Simulation summary

r2SCAN+rVV10 gives rutile TiO2 ((111)-oriented film strained by 50% of its lattice mismatch with RuO2, C2/m phase) (remark: not checked against measurements; its symmetry isn't settled) a strain energy with respect to the stress-free structure of 7.2 meV per formula unit, a mean in-plane stress (positive for tension) of -2.2 GPa, an in-plane strain imposed via the basal lattice parameter (positive = tensile) of -1.29 % and an imposed in-plane lattice strain via the c-axis length (+ = tensile) of 2.63 %.
B2GP-PLYP-D3(BJ)//ωB97X-D3(BJ) gives the gas-phase diatomic CaBr dissociating to Ca + Br (remark: not checked against measurements) a 0 K bond dissociation energy of 3.55 eV.
LAK + Boltzmann transport with a constant mean free path predicts that intermetallic Y3Pd2 (R-3) (r2SCAN-relaxed structure) (remark: the same calculation in r2SCAN missed its lab check; a lower, magnetic state may exist) has an ordinary low-field Hall coefficient R_H for B ∥ a at 295 K (negative for electrons) of 0.148 ×10⁻¹⁰ m³/C, a low-field ordinary Hall coefficient R_H at 295 K for B ∥ c of -2.07 ×10⁻¹⁰ m³/C and an orientationally averaged weak-field ordinary Hall coefficient at 295 K of -0.592 ×10⁻¹⁰ m³/C.
HSE06+rVV10 on r2SCAN+rVV10 geometries predicts that Ta/1T-ZrS2 monolayer with one upper-face S monovacancy (one Ta atom, no substrate) (remark: the same calculation in r2SCAN+rVV10 missed its lab check; may not be converged) has a transition-state energy relative to the isolated atom, for passage through the sheet of -3.92 eV and an energy relative to an adatom on the pristine sheet at the transition state for passing through of 1.76 eV.
HSE gives an oxygen dopant on a carbon site next to a carbon-site vacancy in 4H-silicon carbide (4H polytype, charge -1, spin 1/2, on the hexagonal site of C and the quasi-cubic site of C, about Cs symmetry, nucleus: Si with 2 C at 2.19 to 2.20 Å and 3 Si at 2.30 to 2.42 Å, with the most spin) (remark: the isotropic part lacks core polarization) a ²⁹Si principal hyperfine coupling constant (smallest in magnitude) of -756 MHz, a ²⁹Si A-tensor principal component of second-largest magnitude of -763 MHz and a silicon-29 hyperfine interaction along the principal axis of strongest coupling of -782 MHz.
HSE06-D3//r2SCAN+rVV10 predicts that AlMe2Cl adsorbed on hydroxylated rutile SnO2(110), with 4.7 terminal OH and 4.7 bridging OH per nm² (intact molecule, surface coverage 0.78 nm^-2) (remark: not checked against measurements; depends on the slab's thickness; counts from the monomer, though the vapour can be largely dimers; at best metastable, as a reacted form is lower in r2SCAN+rVV10; a bond of the surface opens) has an adsorption energy (negative if bound) of -1.97 eV.
r2SCAN-D4//ωB97X-D3(BJ) gives dissociative electron attachment to gas-phase C2F4 yielding C2F3⁻ + F (parent molecule: tetrafluoroethylene) (remark: not checked against measurements) an E_th (thermochemical, 0 K) of 3.20 eV.
PBEsol on r2SCAN+rVV10 geometries gives BaZrO3 crystallized in a perovskite lattice ((111)-oriented film under 0% biaxial strain, space group C2/m, pseudocubic setting with a ≤ b ≤ c) (remark: this method missed its lab check; its symmetry isn't settled) an optical dielectric constant ε_opt (E ∥ a) of 4.93, an optical dielectric constant along the b axis of 4.93 and a high-frequency dielectric constant along c of 4.94.
r2SCAN+rVV10//rev-vdW-DF2 predicts that the reaction Mo(C6H6)2* → Mo(cyclo[CCHCHCHCHCH])(C6H6)* + H* on Mo(110) precovered with 1.1 C6H6 per nm² (periodic surface cell of 1.75 square nanometres) (remark: the same calculation in rev-vdW-DF2 missed its lab check on clean surfaces' barriers; any barrier to entering the layer is left out) has an E_TS − E(gas-phase reactant) of -1.21 eV.
RPBE//rev-vdW-DF2 predicts that C2H5_ad → CH3_ad + CH2_ad on NiSi(010) (Ni/Si-term., b < a < c) (remark: not checked against measurements) has a surface reaction energy ΔE, each adsorbate in its own cell of -0.28 eV.
LAK on r2SCAN geometries predicts that 3C-SiC (F-43m) at a substitutional In doping level of 4.5×10²⁰/cm³ (0.926% of C sites) (periodically repeated neutral dopants, lattice constants fixed at the undoped r2SCAN values, no SOC) (remark: not checked against measurements) has a computed centre of gravity of the minority-spin impurity band in the band gap above the top of the valence band of 1.65 eV, a computed minimum energy E_min of the impurity-derived minority-spin gap states (vs. VBM) of 1.59 eV, a computed height of the minority-spin in-gap dopant band top above the VB edge of 1.71 eV, a minority-spin (↓) in-gap IB filling of 67 %, a degree of localisation on In of the minority-spin impurity band in the gap of 31 % and a weight on the first coordination shell of In of the minority-spin impurity band (IB) within the bandgap of 27 %.
r2SCAN-D4//PBE0-D3(BJ) predicts that the gas-phase reaction Sc(OH)3 → Sc(OH)2 + OH (remark: not checked against measurements) has a bond dissociation enthalpy (BDE) at 298 K of 515.9 kJ/mol.
rev-vdW-DF2 predicts that N(ads) on bare Rh(111), atomic adsorption (coverage of 1.01 nm⁻²) has a min. d(N–Rh), adsorbate N to surface Rh of 1.89 angstrom.
vdW-DF2 predicts that TiF4 adsorbed on bare NiAl(110) (coverage 1.08 per nm², intact) (remark: the same calculation in r2SCAN+rVV10 missed its lab check) has an adsorption energy (negative if bound) of -1.00 eV.
r²SCAN predicts that near-interfacial V_O defect with one H atom added, a-HfO2 on a-InGa3Zn2O8 (distance from interface 1 into the amorphous HfO2: 1.0 Å) (remark: one site in one model; one charge is only metastable; the passivant doesn't stay bonded at the defect; includes a wider rearrangement of the stack; the same calculation in HSE06 missed its lab check) has a trap energy E_T − E_V for the +3/+1 transition, with respect to the a-InGa3Zn2O8 valence band of 2.45 eV.
RPBE gives a titanium-site vacancy in C54 titanium disilicide (remark: not checked against measurements) a relaxation volume of -3.7 Å³, a formation energy sensitivity to equibiaxial tensile strain in the (001) plane, ∂E_form/∂ε of 66 meV/% and a slope of defect formation energy vs. axial tensile strain, uniaxial stress in the [100] direction of 46 meV/%.